When Be1 Cd1 S2 (Pna2<sub>1</sub>, No. 33) is calculated with r2SCAN, the u<sub>rms</sub>(Cd) along a at 298 K is 0.111 angstrom, the square root of the b-axis mean-square displacement of Cd at 298 K is 0.106 angstrom, the rms thermal displacement of Cd atoms parallel to c at 298 K is 0.108 angstrom, the u<sub>rms</sub>(Be) along a at 298 K is 0.098 angstrom, the square root of the b-axis mean-square displacement of Be at 298 K is 0.097 angstrom and the rms thermal displacement of Be atoms parallel to c at 298 K is 0.097 angstrom.
When B2 C2 Mg1 (Cmce, No. 64) is calculated with r2SCAN (remark: without LO-TO splitting), the ω<sub>max</sub>(Γ) is 1228 1/cm.
When F2 Ga2 Ge1 O4 (Pnma, No. 62) (at 600 K) is calculated with r2SCAN, the cubic force at classical thermal amplitudes (% of harmonic) is 20, the 4ph percentage of the scattering rate of heat-carrying modes is 8 and the 100 × κ<sub>C</sub>/(κ<sub>P</sub> + κ<sub>C</sub>) is 13.
We ran r2SCAN and r2SCAN+rVV10 on AlSe (aluminum monoselenide) (P6<sub>3</sub>/mmc, No. 194) and found that its high-frequency dielectric constant ε<sub>∞</sub> is 5.90, its ionic contribution to the dielectric constant is 1.73, its refraction index is 2.43, its refractive index anisotropy (Δn) is 0.319, its sub-bandgap reflectance is 0.174 and its electronic polarizability is 7.41 Å³ per formula unit.
We ran r2SCAN on AlTaO<sub>4</sub> (aluminium tantalate) (Pnc2, No. 30) and found that its maximum phonon frequency is 893 1/cm, its mean phonon frequency is 428 1/cm, its Debye temperature from the mean phonon frequency is 820 K, its widest phononic band gap is 17 1/cm, its zero-point vibrational energy (ZPVE) is 79.5 meV/atom and its c<sub>v</sub> at 298 K is 0.385 J/(g K).
We ran r2SCAN+U on Bi2 Fe4 O9 (Pbam, No. 55) (at 300 K) and found that its κ<sub>ph</sub> is 3.8 W/m·K, its lattice contribution to thermal conductivity in the isotopically pure limit is 3.8 W/m·K, its phonon thermal conductivity κ<sub>ph</sub> in grains of size 100 nm is 2.4 W/m·K, its thermal diffusivity α (lattice only) is 1.6 mm²/s, its ρc_v is 2.39 MJ/(m³ K) and its heat-capacity-weighted anharmonic phonon linewidth as a percentage of frequency is 2.9.
When PrCuO2 (R-3m) is calculated with r2SCAN (remark: has imaginary modes), the minimum phonon frequency (negative if imaginary) is -11 1/cm, the maximum phonon frequency is 720 1/cm and the highest zone-center longitudinal optical phonon frequency is 708 1/cm.
When MoCl<sub>3</sub> (molybdenum trichloride) (P-31c, No. 163) (at 600 K) is calculated with r2SCAN+U+rVV10, the phonon frequency below which 50% of the heat is carried for a grain size of 100 nm is 51 1/cm and the phonon frequency below which 90% of the heat is carried for a grain size of 100 nm is 107 1/cm.
When Ca2CuO2F2 (I4/mmm) (at 600 K) is calculated with r2SCAN, the κ<sub>L</sub> along a is 4.4 W/m·K, the b-axis lattice thermal conductivity is 4.4 W/m·K and the κ<sub>ph</sub> ∥ c is 2.7 W/m·K.
We ran r2SCAN on Ba1 Ca1 Si1 (Pnma, No. 62) and found that its rms atomic displacement of barium per Cartesian direction at 0 K is 0.045 angstrom, its rms atomic displacement of calcium per Cartesian direction at 0 K is 0.055 angstrom and its rms atomic displacement of silicon per Cartesian direction at 0 K is 0.060 angstrom.
We ran r2SCAN on YNi2B2C (I4/mmm) and found that its ΔE<sub>f</sub> is -0.56 eV per atom.
When Bi2CoRuO8 (Cmmm) is calculated with r2SCAN+U, the vibrational free energy at 50 K is 60 meV/atom, the vibrational free energy at 100 K is 59 meV/atom, the vibrational free energy at 200 K is 49 meV/atom, the vibrational free energy at 298 K is 31 meV/atom, the vibrational free energy at 600 K is -60 meV/atom and the vibrational free energy at 1000 K is -238 meV/atom.
We ran r2SCAN on ordered In<sub>0.875</sub>Al<sub>0.125</sub>As (F-43m, No. 216) and found that its hole Fröhlich mass is 0.46 mₑ and its m<sub>e</sub>* (Fröhlich model) is 0.031 mₑ.
We ran r2SCAN on ZnInON (Pca21) and found that its rms atomic displacement of zinc per Cartesian direction at 298 K is 0.083 angstrom, its rms atomic displacement of indium per Cartesian direction at 298 K is 0.077 angstrom, its rms atomic displacement of oxygen per Cartesian direction at 298 K is 0.081 angstrom and its rms atomic displacement of nitrogen per Cartesian direction at 298 K is 0.081 angstrom.
When As2 Ni4 Y1 (P4<sub>2</sub>/mnm, No. 136) is calculated with r2SCAN, the average linear coefficient of thermal expansion (CTE) at 100 K is 7.9 ×10⁻⁶ K⁻¹, the average linear coefficient of thermal expansion (CTE) at 200 K is 11.6 ×10⁻⁶ K⁻¹, the average linear coefficient of thermal expansion (CTE) at 300 K is 12.6 ×10⁻⁶ K⁻¹, the average linear coefficient of thermal expansion (CTE) at 400 K is 13.0 ×10⁻⁶ K⁻¹, the average linear coefficient of thermal expansion (CTE) at 500 K is 13.2 ×10⁻⁶ K⁻¹ and the average linear coefficient of thermal expansion (CTE) at 700 K is 13.5 ×10⁻⁶ K⁻¹.
When ThSiO<sub>4</sub> (thorium orthosilicate) (I4<sub>1</sub>/amd, No. 141) (at 600 K) is calculated with r2SCAN, the Λ<sub>median</sub> of heat-carrying phonons is 38 nm, the median group speed of heat-conducting phonon modes is 3.1 km s⁻¹ and the median relaxation time of heat-carrying phonons is 11 ps.